DFT results

Q: What does ωB97X-D3(BJ) give for the gas-phase reaction Al(CH3)3 + SiH3OSiOSiH3 → Al(Si(CH3)(OSiH3)2)(CH3)2 (second reactant: a molecular model of a twofold Si, which is a silylene; surface modeled: silica) (remark: the new group bends back onto the metal, which a surface may not allow)?
A: The Hirshfeld (stockholder) charge of aluminum in the product is 0.41 e and the Hirshfeld charge of the reaction-site Si atom in the product is 0.34 e.

Q: What does ωB97X-D3(BJ) give for the gas-phase reaction Al(CH3CH(CH3)O)(CH3)2 + cyclo[OSiH2OSiH2] → Al(OSiH2OSiH2OCH(CH3)2)(CH3)2 (second reactant: a molecular model of a siloxane ring of two Si; surface modeled: silica) (remark: the new group bends back onto the metal, which a surface may not allow; the bond is only partly broken in the product)?
A: The Hirshfeld (stockholder) charge of aluminum in the product is 0.49 e and the Hirshfeld charge of the reaction-site Si atom in the product is 0.49 e.

Task: estimate the ωB97X-D3(BJ) result for the gas-phase reaction Al(CH3CH(CH3)O)(CH3)2 + cyclo[OSiH2OSiH2OSiH2OSiH2] → Al(OSiH2OSiH2OSiH2OSiH2OCH(CH3)2)(CH3)2 (second reactant: a molecular model of a siloxane ring of four Si; surface modeled: silica) (remark: the new group bends back onto the metal, which a surface may not allow; the bond is only partly broken in the product).
Answer: Hirshfeld (stockholder) charge of aluminum in the product 0.48 e and Hirshfeld charge of the reaction-site Si atom in the product 0.48 e

Q: What does ωB97X-D3(BJ) give for the gas-phase insertion AlF3 + SiCl2 → Al(SiCl2F)F2?
A: The Hirshfeld (stockholder) charge of aluminum in the product is 0.65 e and the Hirshfeld (stockholder) charge of silicon in the product is 0.30 e.

Task: estimate the ωB97X-D3(BJ) result for the gas-phase reaction Al(CH3)3 + Si(O)(OSiH3)2 → Al(OSi(CH3)(OSiH3)2)(CH3)2 (second reactant: a molecular model of a silanone, which is an Si=O; surface modeled: silica) (remark: the new group bends back onto the metal, which a surface may not allow).
Answer: Hirshfeld (stockholder) charge of aluminum in the product 0.55 e and Hirshfeld charge of the reaction-site Si atom in the product 0.55 e